Calculations on CoNi2CuAl4 (space group Pmmm, #47) with r2SCAN+rVV10 yield a near-Fermi-level density of states (DOS, window half-width ≈ 0.2 eV) of 0.461 states/eV per atom.